TaSi$_2$ [P6$_2$22, no. 180], Be solute, chemical potentials bounded by the elemental phases or spontaneous vacancy formation, competing compounds not considered by PBEsol on r2SCAN geometries (remark: not checked against measurements) → equilibrium activation energy of diffusion as an interstitial, from its most stable site (Ta-rich) 3.76 eV, equilibrium activation energy of diffusion as an interstitial, from its most stable site (Si-rich) 2.89 eV
Ti$_2$N [P4$_2$/mnm, no. 136], Ga solute, chemical potentials bounded by the elemental phases or spontaneous vacancy formation, competing compounds not considered by PBEsol on r2SCAN geometries (remark: not checked against measurements) → equilibrium activation energy of diffusion as an interstitial, from its most stable site (Ti-rich) 1.28 eV, equilibrium activation energy of diffusion as an interstitial, from its most stable site (N-rich) 2.93 eV
TaC [Fm$\bar{3}$m, no. 225], Mg solute, chemical potentials bounded by the elemental phases or spontaneous vacancy formation, competing compounds not considered by optB86b-vdW on r2SCAN geometries (remark: not checked against measurements) → equilibrium activation energy of diffusion as an interstitial, from its most stable site (Ta-rich) 10.76 eV, equilibrium activation energy of diffusion as an interstitial, from its most stable site (C-rich) 11.35 eV
NbSi$_2$ [P6$_2$22, no. 180], Pd solute, chemical potentials bounded by the elemental phases or spontaneous vacancy formation, competing compounds not considered by RPBE on r2SCAN geometries (remark: not checked against measurements) → equilibrium activation energy of diffusion as an interstitial, from its most stable site (Nb-rich) 3.60 eV, equilibrium activation energy of diffusion as an interstitial, from its most stable site (Si-rich) 3.57 eV
ZrC [Fm$\bar{3}$m, no. 225], Pd solute, chemical potentials bounded by the elemental phases or spontaneous vacancy formation, competing compounds not considered by DFT-r2SCAN (remark: not checked against measurements) → equilibrium activation energy of diffusion as an interstitial, from its most stable site (Zr-rich) 5.62 eV, equilibrium activation energy of diffusion as an interstitial, from its most stable site (C-rich) 4.48 eV
TiB2 [P6/mmm], dissolved Be, rich limits set by the pure elements or spontaneous vacancies, ignoring other compounds by optB86b-vdW on r2SCAN geometries (remark: not checked against measurements; may not be converged with the cell's size; this route is in doubt) → equilibrium activation energy of diffusion as an interstitial, from its most stable site (Ti-rich) 6.71 eV, equilibrium activation energy of diffusion as an interstitial, from its most stable site (B-rich) 5.39 eV
Mo2C [Pbcn], dissolved Sn, rich limits set by the pure elements or spontaneous vacancies, ignoring other compounds by PBEsol on r2SCAN geometries (remark: not checked against measurements) → equilibrium activation energy of diffusion as an interstitial, from its most stable site (Mo-rich) 5.16 eV, equilibrium activation energy of diffusion as an interstitial, from its most stable site (C-rich) 5.46 eV
Ni3Si [Pm-3m], dissolved Pd, rich limits set by the pure elements or spontaneous vacancies, ignoring other compounds by DFT-r2SCAN (remark: not checked against measurements) → equilibrium activation energy of diffusion as an interstitial, from its most stable site (Ni-rich) 4.92 eV, equilibrium activation energy of diffusion as an interstitial, from its most stable site (Si-rich) 5.50 eV
TiN [Fm$\bar{3}$m, no. 225], Ir solute, chemical potentials bounded by the elemental phases or spontaneous vacancy formation, competing compounds not considered by PBEsol on r2SCAN geometries (remark: not checked against measurements) → equilibrium activation energy of diffusion as an interstitial, from its most stable site (Ti-rich) 6.36 eV, equilibrium activation energy of diffusion as an interstitial, from its most stable site (N-rich) 8.54 eV
TiSi [Pnma], dissolved Ge, rich limits set by the pure elements or spontaneous vacancies, ignoring other compounds by optB86b-vdW on r2SCAN geometries (remark: not checked against measurements) → equilibrium activation energy of diffusion as an interstitial, from its most stable site (Ti-rich) 7.10 eV, equilibrium activation energy of diffusion as an interstitial, from its most stable site (Si-rich) 5.56 eV
MoSi2 [I4/mmm], dissolved Mn, rich limits set by the pure elements or spontaneous vacancies, ignoring other compounds by RPBE on r2SCAN geometries (remark: not checked against measurements; may not be converged with the cell's size; this route is in doubt) → equilibrium activation energy of diffusion as an interstitial, from its most stable site (Mo-rich) 5.46 eV, equilibrium activation energy of diffusion as an interstitial, from its most stable site (Si-rich) 6.78 eV
TaN [P$\bar{6}$2m, no. 189], Si solute, chemical potentials bounded by the elemental phases or spontaneous vacancy formation, competing compounds not considered by DFT-r2SCAN (remark: not checked against measurements; may not be converged with the cell's size; this route is in doubt) → equilibrium activation energy of diffusion as an interstitial, from its most stable site (Ta-rich) 7.15 eV, equilibrium activation energy of diffusion as an interstitial, from its most stable site (N-rich) 9.85 eV